Simulation summary

Compound  Symmetry  System  Method  Remark  Result  observed
FePd$_2$Rh  P4/mmm, no. 123  -  HSE06 hybrid DFT  -  density of states within about 0.2 eV of the Fermi level 0.291 states/eV per atom; spin polarisation near the Fermi level -28.46 %; largest spin moment on one atom 3.607 μB  -
SSe$_5$Sn$_2$V  P3m1, no. 156  at the lattice parameters of TaSn$_2$SSe$_5$  DFT-LDA  -  density of states within about 0.2 eV of the Fermi level 0.379 states/eV per atom; spin polarisation near the Fermi level 69.39 %; largest spin moment on one atom 1.320 μB  -
Ca2Ir4CdSi3  P-4m2  -  vdW-DF3-opt2  -  density of states within about 0.2 eV of the Fermi level 0.327 states/eV per atom  -
BaBiS3  Pm-3m  -  LAK  -  density of states within about 0.2 eV of the Fermi level 0.527 states/eV per atom  -
La$_2$MnNi$_3$Sn$_4$  P$\bar{4}$m2, no. 115  -  DFT (PBEsol)  not the ground state  density of states within about 0.2 eV of the Fermi level 0.656 states/eV per atom; spin polarisation near the Fermi level -1.23 %; largest spin moment on one atom 3.358 μB  -
Pd$_3$Sb$_4$Sr$_2$  P$\bar{4}$m2, no. 115  -  WC  -  density of states within about 0.2 eV of the Fermi level 0.413 states/eV per atom  -
As$_2$Lu$_3$Se  P$\bar{3}$m1, no. 164  -  DFT (PBEsol)  -  density of states within about 0.2 eV of the Fermi level 0.231 states/eV per atom  -
Cu$_2$Ni$_5$Ti  I4/mmm, no. 139  (001) biaxial strain, ε = -0.8%  r2SCAN meta-GGA  doubtful: the average over energy may be far from the value at the Fermi level itself, and can even change the other way  density of states within about 0.2 eV of the Fermi level 0.702 states/eV per atom  -
CoNi$_2$Ta  Amm2, no. 38  (001) biaxial strain, ε = +3%  DFT (PBEsol)  -  density of states within about 0.2 eV of the Fermi level 0.466 states/eV per atom; energy relative to the unstrained cell 27.80 meV/atom; mean in-plane stress, positive in tension 12.09 GPa  -
Co$_2$InMg  P4/mmm, no. 123  -  PBEsol+SOC  -  density of states within about 0.2 eV of the Fermi level 0.992 states/eV per atom  -
L21 Co$_2$MnSn  -  (111) biaxial strain, ε = +1.5%  r2SCAN meta-GGA  -  density of states within about 0.2 eV of the Fermi level 0.496 states/eV per atom; mean Fermi velocity 4.440 10⁵ m/s; spin polarisation near the Fermi level 3.08 %; largest spin moment on one atom 3.504 μB; energy relative to the unstrained cell 6.665 meV/atom; mean in-plane stress, positive in tension 5.277 GPa  unstrained Co2MnSn (L2_1, Fm-3m): ordered moment 4 μB (for Mn)
IrTi$_3$  P4/mmm, no. 123  -  DFT-LDA  -  density of states within about 0.2 eV of the Fermi level 1.564 states/eV per atom; mean Fermi velocity 2.734 10⁵ m/s; shear modulus (Hill average) 72.42 GPa; Young's modulus (Hill average) 193.2 GPa; Poisson's ratio (Hill average) 0.334; longitudinal speed of sound in a polycrystal 5.540 km/s  -
BaRh$_2$Sn  P6$_3$/mmc, no. 194  -  HSE06 hybrid DFT  -  density of states within about 0.2 eV of the Fermi level 0.320 states/eV per atom; energy relative to the R-3m structure 0.09 meV/atom  -
Ir3Cu2Zn3  Immm  on the lattice of Ni3Cu2Zn3  r2SCAN meta-GGA  -  density of states within about 0.2 eV of the Fermi level 0.627 states/eV per atom  -
In$_6$SiSr$_2$  P$\bar{3}$m1, no. 164  -  r²SCAN+SOC  -  density of states within about 0.2 eV of the Fermi level 0.415 states/eV per atom  -
Au$_3$Mn  Pm$\bar{3}$m, no. 221  -  r2SCAN meta-GGA  not the ground state  density of states within about 0.2 eV of the Fermi level 0.382 states/eV per atom; mean Fermi velocity 9.013 10⁵ m/s; spin polarisation near the Fermi level -25.84 %; largest spin moment on one atom 4.370 μB  -
AgNiSiSr  R3m, no. 160  -  DFT (PBEsol)  -  density of states within about 0.2 eV of the Fermi level 0.490 states/eV per atom; mean Fermi velocity 5.564 10⁵ m/s  -
Ti3AuIn2  P4/mmm  -3% biaxial strain in the (001) plane  rMS-RPBEl  -  density of states within about 0.2 eV of the Fermi level 0.922 states/eV per atom; mean in-plane stress, positive in tension -4.601 GPa  -
MoP  P$\bar{6}$m2, no. 187  (11$\bar{2}$0) in-plane biaxial strain of +2%, no out-of-plane cell relaxation  DFT-LDA  -  density of states within about 0.2 eV of the Fermi level 0.431 states/eV per atom; mean Fermi velocity 5.758 10⁵ m/s  -
MgSc2Fe  P4/mmm  +2% biaxial strain in the (001) plane  DFT (PBEsol)  -  density of states within about 0.2 eV of the Fermi level 0.497 states/eV per atom; mean in-plane stress, positive in tension 2.742 GPa  -
CoMo$_4$Ru$_3$  I4/mmm, no. 139  -  r2SCAN meta-GGA  -  density of states within about 0.2 eV of the Fermi level 0.964 states/eV per atom  -
GeIr$_3$  Fm$\bar{3}$m, no. 225  -  MN15-L  -  density of states within about 0.2 eV of the Fermi level 1.140 states/eV per atom; mean Fermi velocity 2.859 10⁵ m/s  -
YPd2Ge2  P4/nmm  -  SOGGA11  -  density of states within about 0.2 eV of the Fermi level 0.511 states/eV per atom  -
CoGeNiSi  Pm, no. 6  (001) biaxial strain, ε = +0.5%  LAK  -  density of states within about 0.2 eV of the Fermi level 0.289 states/eV per atom  -